Within CCSD(T)//ωB97X-D3(BJ), dissociative electron capture by AlH to give Al + H⁻ in the gas phase (remark: not checked against measurements) is found to have a thermochemical onset at 0 K of 2.34 eV.

OH⁻ formation from Ti(OH)3 by gas-phase DEA with loss of neutral Ti(OH)2 was studied in B2GP-PLYP-D3(BJ)//ωB97X-D3(BJ) (remark: not checked against measurements), where its thermochemical onset at 0 K equals 3.32 eV.

electron-impact cracking of CF3COF gas to CF2CFO⁺ + F + 2e⁻ (parent molecule: trifluoroacetyl fluoride) was studied in CCSD(T)//ωB97X-D3(BJ), where its thermochemical onset at 0 K equals 14.52 eV.

Within ωB97M-V//ωB97X-D3(BJ), the gas-phase dissociative electron attachment e⁻ + SnHEt2 → SnHEt⁻ + C2H5 (remark: not checked against measurements) is found to have a thermochemical onset at 0 K of 0.58 eV.

dissociative ionization of gaseous CH3CHFCH3 by electron impact to give CH3CHF + CH3⁺ + 2 e⁻ (parent molecule: 2-fluoropropane) was studied in PBE0-D3(BJ)//ωB97X-D3(BJ), where its thermochemical onset at 0 K equals 13.74 eV.

the gas-phase ion-pair formation e⁻ + RhOCl2 → RhOCl⁺ + Cl⁻ + e⁻ was studied in PBE0-D3(BJ)//ωB97X-D3(BJ) (remark: not checked against measurements; a ground state's spin is unsure), where its thermochemical onset at 0 K equals 9.28 eV.

Within B2GP-PLYP-D3(BJ)//ωB97X-D3(BJ), electron-impact ion-pair formation from gas-phase NiFCl giving NiCl⁺ and F⁻ (remark: not checked against measurements) is found to have a thermochemical onset at 0 K of 10.57 eV.

Within r2SCAN-D4//ωB97X-D3(BJ), the gas-phase dissociative electron attachment e⁻ + BH2(vinyl) → BH(vinyl) + H⁻ (remark: not checked against measurements) is found to have a thermochemical onset at 0 K of 3.39 eV.